Simulation summary

Crystal & Symmetry & Case & experiment & Theory & Remark & Result \\
\hline
tetragonal RuIr & No. 129 & keeping the RuNi lattice & - & PBEsol & - & phonon-limited basal-plane resistivity at 300 K 3.573 uOhm cm; 300 K lattice-scattering resistivity along c 4.422 uOhm cm; λ$_e$-ph 0.396; electronic mean free path at T = 300 K 11.05 nm \\
monoclinic MgCd$_5$S$_4$Se$_2$ & No. 8 & - & - & HSE06 & - & calculated E$_{gap}$ 2.17 eV \\
Pd2AgSn & Fm-3m & - & - & PBEsol & - & heat of formation -0.41 eV atom⁻¹ \\
orthorhombic ordered Ga$_{0.8}$Al$_{0.2}$Sb & No. 44 & - & - & LDA & - & heat of formation -0.12 eV atom⁻¹ \\
chalcopyrite copper gallium diselenide & - & pressure: 0.5 GPa & CuGaSe2 (chalcopyrite, I-42d) at ambient pressure: band gap 1.68 eV (300 K) & HSE06 & - & calculated E$_{gap}$ 1.40 eV \\
Nb4InC2Te & P-6m2 & - & - & SevenNet-l3i5 (machine-learned potential) & - & Hill-averaged shear modulus G$_H$ 50.02 GPa; VRH Young's modulus 133.6 GPa; single-crystal elastic constant C11 195.8 GPa; single-crystal elastic constant C12 97.83 GPa; single-crystal elastic constant C13 98.47 GPa; single-crystal elastic constant C33 245.7 GPa \\
tetragonal MnCu & No. 123 & - & - & LDA (VWN) & - & density of states N(E) averaged over approximately E$_F$ ± 0.4 eV 0.773 states/eV per atom; largest atomic spin magnetic moment 3.218 Bohr magnetons \\
B2 PdAl & - & +2.4% (001) biaxial strain, out-of-plane dimension fixed & - & HISS & - & density of states N(E) averaged over approximately E$_F$ ± 0.2 eV 0.250 states/eV per atom; avg. Fermi velocity v$_F$ 13.35 10⁵ m/s; strain energy 17.82 meV/atom; mean biaxial stress (tension positive) 7.779 GPa \\
monoclinic AlGa$_2$PO$_7$ & No. 8 & - & - & SevenNet-0 (machine-learned potential) & - & V/N 11.1 Å3/atom \\
orthorhombic Sc$_3$AlSi$_2$ & No. 71 & - & - & r2SCAN & - & density of states N(E) averaged over approximately E$_F$ ± 0.2 eV 0.547 states/eV per atom \\
InBPAs & Pmm2 & - & - & r2SCAN & without LO-TO splitting & maximum zone-center phonon frequency (no LO-TO splitting) 614 cm^-1 \\
rhombohedral Sr$_3$Sc$_4$O$_9$ & No. 146 & - & - & PBEsol & - & V/N 13.5 Å3/atom \\